{"compound": "C10H8I2N2Pt", "space_group": "C2/c", "system": "pressurized to 6 GPa", "method": "TM", "remark": "doubtful", "effective mass of electrons [m0]": 2.46}
{"compound": "TiSSe4O12", "space_group": "P-1", "method": "DFT (PBEsol)", "effective mass of electrons [m0]": 0.99}
{"compound": "MgZn4Se2Te3", "space_group": "R3m", "method": "r2SCAN meta-GGA", "effective mass of electrons [m0]": 0.14}
{"compound": "Ti2SiGeO8", "space_group": "I-4m2", "system": "keeping the Zr2SiGeO8 lattice", "method": "HSE06 hybrid DFT", "effective mass of electrons [m0]": 3.65}
{"compound": "Cs2CdSnTeSe3", "space_group": "Cmc21", "method": "DFT (PBEsol)", "remark": "doubtful", "effective mass of electrons [m0]": 0.51}
{"compound": "TcNa2RbO4", "space_group": "I-4", "method": "rMS-RPBEl", "effective mass of electrons [m0]": 2.91}
{"compound": "Bi2NaS3F", "space_group": "P21/m", "method": "PBEsol+D3", "effective mass of electrons [m0]": 0.53}
{"compound": "Al2Ga5InAs8", "space_group": "C2", "method": "HSE06 hybrid DFT", "effective mass of electrons [m0]": 0.08}
{"compound": "reidite (ZrSiO4)", "space_group": "I41/a", "system": "+1.5% biaxial strain in the (110) plane", "method": "r2SCAN meta-GGA", "remark": "doubtful", "effective mass of electrons [m0]": 3.94}
{"compound": "SbNO", "space_group": "I212121", "system": "-3% [001] uniaxial strain", "method": "r2SCAN meta-GGA", "effective mass of electrons [m0]": 0.44}
{"compound": "NbTlNa2O4", "space_group": "I-42m", "system": "(110) biaxial strain, ε = -1%", "method": "mBJ", "effective mass of electrons [m0]": 0.85}
{"compound": "epsilon-Bi2O3", "method": "DFT (PBEsol)", "effective mass of electrons [m0]": 0.54}